Computed values

theta-Al2O3 (C2/m), V_Al center, charge 0, spin 3/2, on the Al site with 4 O at a mean 1.77 Å, about C2 symmetry, nucleus: Al with 6 O at 1.86 to 2.03 Å, 4.35 Å from the atom with the most spin, mean of 2 alike by hybrid DFT (HSE06) (remark: the ground state is unsure; the isotropic part lacks core polarization) → ²⁷Al Fermi contact coupling A_iso -3.62 MHz, ²⁷Al dipolar hyperfine coupling b (A∥ = a_iso + 2b) 0.29 MHz
w-AlN, P_Al center, charge +1, spin 1/2, about Cs symmetry, nucleus: Al with 4 N at 1.87 to 1.93 Å, 3.18 Å from the atom with the most spin by DD-PBE0 on HSE06 geometries (remark: this charge is never the stable one; the isotropic part lacks core polarization) → ²⁷Al Fermi contact coupling A_iso 72.8 MHz, ²⁷Al dipolar hyperfine coupling b (A∥ = a_iso + 2b) 4.09 MHz
InGaZnO4 (P2/m), V_Zn-Al_Ga pair, Ga and Zn ordered in rows, charge -1, spin 1/2, about C1 symmetry, nucleus: Al with 5 O at 1.81 to 1.99 Å, part of the defect, 3.98 Å from the atom with the most spin by DD-PBE0 on HSE06 geometries (remark: this charge is never the stable one; the isotropic part lacks core polarization) → ²⁷Al Fermi contact coupling A_iso -0.22 MHz, ²⁷Al dipolar hyperfine coupling b (A∥ = a_iso + 2b) 0.27 MHz